Computed values

1. monoclinic (P21/c) Hf0.5Zr0.5O2 with Ba on 3.12% of the cation sites and compensating vacancies on 1.56% of the O sites, clamped to the polar phase's (001) plane at +1% biaxial strain, in its own lowest orientation, one quasi-random Zr16Hf15BaO63 cell: LDA (remark: not checked against measurements) tr(ε^S)/3 (static, relative) 19.4, out-of-plane static dielectric constant (constant strain, long axis parallel to the film normal, twofold axis perpendicular to it) 16.1, mean optical dielectric constant 5.15, lowest eigenvalue of the clamped static dielectric tensor 15.8, intermediate principal low-frequency dielectric constant at constant strain, ionic plus electronic 21.0, highest principal static relative permittivity at constant strain 21.3
2. perovskite-structured LaScO3, (110)-oriented film under -2% biaxial strain, Pnma phase, pseudocubic axes with a ≤ b, single domain, constant strain, T = 0 K: r2SCAN+rVV10 with PBEsol's Born charges and ε∞ (remark: not checked against measurements) average static dielectric constant 27.1, out-of-plane static dielectric constant 27.4, εs along a 27.8, static dielectric constant along b 27.8, static k value in the c direction 25.5
3. Lu+Nb co-substituted Hf0.5Zr0.5O2 with the tetragonal P42/nmc structure (cation-site fractions: 12.5% Lu, 12.5% Nb), fully relaxed, single Hf12Zr12Lu4Nb4O64 SQS: LDA (remark: the same calculation in r2SCAN+rVV10 missed its lab check) tr(ε^S)/3 (static, relative) 37.9, lowest eigenvalue of the clamped static dielectric tensor 23.3, intermediate principal low-frequency dielectric constant at constant strain, ionic plus electronic 40.3, highest principal static relative permittivity at constant strain 50.0
4. anatase polymorph of TiO2 with 2 O-site vacancies and substitution of 4 Ti by Al per 16 formula units, energetically most favorable arrangement found, stress-free cell (P-1), referred to ideal anatase axes with a ≤ b, mechanically clamped single-domain response at 0 K: PBEsol (remark: the same calculation in r2SCAN+rVV10 missed its lab check; a lower form of the anatase cell exists) average static dielectric constant 20.5, εs along a 18.9, static dielectric constant along b 24.8, static k value in the c direction 17.9
5. tetragonal (P42/nmc) ZrO2 with Gd on 12.5% of the cation sites and F on 6.25% of the anion sites, stress-free, one quasi-random Zr28Gd4O60F4 cell: r2SCAN (remark: the same calculation in r2SCAN+rVV10 missed its lab check; the tetragonal cell is distorted, and is tetragonal only on average) tr(ε^S)/3 (static, relative) 43.6, lowest eigenvalue of the clamped static dielectric tensor 21.0, intermediate principal low-frequency dielectric constant at constant strain, ionic plus electronic 51.4, highest principal static relative permittivity at constant strain 58.5
6. tetragonal (P42/nmc) Hf0.5Zr0.5O2 doped with 6.25 at.% Ti (cation basis), +1% biaxial strain relative to the polar phase's (111) plane, lowest-energy orientation for this phase, one Hf15Zr15Ti2O64 SQS cell: r2SCAN+rVV10 (remark: this method missed its lab check; the tetragonal cell is distorted, and is tetragonal only on average) tr(ε^S)/3 (static, relative) 55.0, static κ normal to the film at fixed strain, fourfold axis about 55° off the film normal 54.0, lowest eigenvalue of the clamped static dielectric tensor 18.8, intermediate principal low-frequency dielectric constant at constant strain, ionic plus electronic 58.8, highest principal static relative permittivity at constant strain 87.2
7. Pca2₁ HfO2 with 18.8% Cr on cation sites, compensated by vacancies on 4.69% of O sites, fully relaxed, single Hf26Cr6O61 SQS: r2SCAN+rVV10 tr(ε^S)/3 (static, relative) 21.6, long-axis (a) static dielectric constant, strain-clamped 19.7, clamped static relative permittivity along b 21.6, ε33^S (static, polar axis c) 23.6
8. rutile-type TiO2 with 2 substitutional Al on the Ti sublattice and 1 vacancy on the O sublattice per 16-formula-unit cell, lowest arrangement found, (110) film at -2% biaxial strain, space group Fmm2, the ideal rutile cell's axes a ≤ b, single domain at 0 K and fixed strain: r2SCAN+rVV10 with PBEsol's Born charges and ε∞ (remark: this method missed its lab check; the rutile cell can't hold a distortion that may lower it; for one orientation of the dopants; the cell is polar, so this may be a frozen ferroelectric's response; undoped rutile TiO2 comes out much too soft) average static dielectric constant 62.0, out-of-plane static dielectric constant 45.2, εs along a 39.6, static dielectric constant along b 39.6, static k value in the c direction 107